{"compound": "W2MoTeO12", "space_group": "P1", "method": "DFT (PBE)", "CBM effective mass [m0]": 0.76}